DFT results

When monoclinic Pb₂UTeO₈(0 0 1) (space group No. 14) (O termination above Pb, from the bulk band edges) is calculated with r²SCAN, the VBM depth below vacuum is 6.09 eV.
When orthorhombic RhPS(0 0 1) (space group No. 29) (S termination above Rh, from the bulk band edges) is calculated with r²SCAN, the VBM depth below vacuum is 5.72 eV.
We ran HSE06 on orthorhombic SrSc₂Se₄(1 0 0) (space group No. 62) (Sr termination above Se, from the bulk band edges) and found that its VBM depth below vacuum is 4.77 eV.
When monoclinic Ag₂In₂TeS₃(0 0 1) (space group No. 5) (Ag termination above Te, from the bulk band edges) is calculated with r2SCAN+rVV10, the VBM depth below vacuum is 5.47 eV.
We ran HSE06 on orthorhombic NdP₃O₉(1 1 0) (space group No. 20) (NdO termination above 2 O, from the bulk band edges) (remark: 4f levels left out) and found that its VBM depth below vacuum is 7.77 eV.
When half-Heusler TiIrSb(1 0 0) (TiSb termination above Ir, from the bulk band edges) is calculated with HSE06, the VBM depth below vacuum is 4.54 eV.
We ran r²SCAN on the (1 3 0) face of orthorhombic BiCd₂O₂(AsO₄) (space group No. 36) (CdO termination above O, from the bulk band edges) and found that its VBM depth below vacuum is 6.30 eV.
When hexagonal Li₃P(0001) (space group No. 194) (Li termination above LiP, from the bulk band edges) is calculated with r²SCAN, the VBM depth below vacuum is 3.08 eV.
When the (10-11) surface of ZnIrF6 (space group R-3) (ending in half a plane of Zn over F, from the bulk band edges) is calculated with HSE06, the VBM depth below vacuum is 8.82 eV.
We ran HSE06 on the (001) surface of TlAgSe (space group Pnma) (ending in Tl over Se, from the bulk band edges) and found that its VBM depth below vacuum is 4.42 eV.
We ran r²SCAN on the (001) surface of Mg3ZnO4 (space group Pmmm) (ending in half a plane of ZnO over MgO, from the bulk band edges) and found that its VBM depth below vacuum is 5.70 eV.
When tetragonal ordered CaTe₀.₂Se₀.₈(0 0 1) (space group No. 87) (Ca₅TeSe₄ termination above Ca₅TeSe₄, from the bulk band edges) is calculated with r2SCAN+rVV10, the VBM depth below vacuum is 4.90 eV.
We ran r²SCAN on triclinic Zn₂V₂O₇(0 0 1) (space group No. 2) (O termination above O and Zn, from the bulk band edges) and found that its VBM depth below vacuum is 7.41 eV.
When monoclinic BiAsTe₃(1 0 2̄) (space group No. 11) (Te termination above BiTe, As and Te, from the bulk band edges) is calculated with r2SCAN+rVV10, the VBM depth below vacuum is 5.23 eV.
When monoclinic KGdPdO₃(1 0 0) (space group No. 12) (O termination above GdO, from the bulk band edges) is calculated with r²SCAN, the VBM depth below vacuum is 3.48 eV.
We ran HSE06 on tetragonal Be₂SnGeP₄(0 0 1) (space group No. 82) (half a plane of P termination above BeGe, from the bulk band edges) and found that its VBM depth below vacuum is 5.94 eV.